DFT results

| Crystal | Symmetry | System | Theory | Remark | Result |
|---|---|---|---|---|---|
| AgCd2AlS4 | I-42m | (100) surface, 14.3 Å film | HSE03 | - | ionization energy 6.84 eV |
| fergusonite NbLuO₄ | C2/c, monoclinic | Ge replacing Nb, 1 in every 4 substituted | r2SCAN+D3(BJ)-ATM | - | net spin moment of the cell 1 μB; largest spin moment on one atom 0.192 μB |
| Cu₂ScO₄ | C2/c, monoclinic | - | PBEsol+DMFT | doubtful: the cells may differ in a second way, such as a distortion that only some of them made, so their differences needn't come from the stated change | largest lasting moment of a d shell in the paramagnet 0.336 μB; largest instantaneous moment of a d shell 0.862 μB |
| NiMgO₃ (100) | Pnma, orthorhombic | 10.2 Å thick film | r2SCAN-L | - | electron affinity 6.20 eV |
| Nb2CuZn3 | P63/mmc | (10-10) surface, 4.3 Å film | HSE06 | doubtful | work function 4.08 eV |
| Ba₂SiO₂S₂ | P2₁/m, monoclinic | Cl replacing S (5-fold site), 1 in every 8 substituted | r2SCAN | doubtful | calculated widest gap near the Fermi level 1.708 eV |
| TaTe₂Br₂ (010) | C2/m, monoclinic | 12.5 Å thick film | HSE06 | - | density of states within about 0.2 eV of the Fermi level 0.292 states/eV per atom |
| ordered Mg₀.₇₅Zn₀.₂₅Se | P4̄3m, cubic | - | rMS-RPBEl | - | calculated widest gap near the Fermi level 2.720 eV; calculated gap between filled and empty levels 2.720 eV |
| V₅Sb₄ (110) | I4/m, tetragonal | 13.8 Å thick film | r2SCAN | - | density of states within about 0.2 eV of the Fermi level 0.692 states/eV per atom |
| hexagonal WO3 | P6/mmm | Ag substituting for W, 1 in 6 | WC | doubtful: the moment doesn't fit the electron count, so bands are partly filled on this k-mesh | calculated gap between filled and empty levels 0.000 eV |
| GaCoZr₄ (101) | P4/mcc, tetragonal | 6.2 Å thick film | r2SCAN+SOC | doubtful: it includes the strain energy of another functional's geometry | surface energy 1.76 J/m² |
| Sr₂SiO₄ (110) | P2₁/m, monoclinic | 7.7 Å thick film | r2SCAN | - | ionization energy 3.91 eV |